{"formula": "Cu2CoSnS4 (copper cobalt tin sulfide)", "sg": "I-42m", "xc": "BLYP", "remark": "without LO-TO splitting", "maximum zone-center phonon frequency (no LO-TO splitting) [cm^-1]": 287}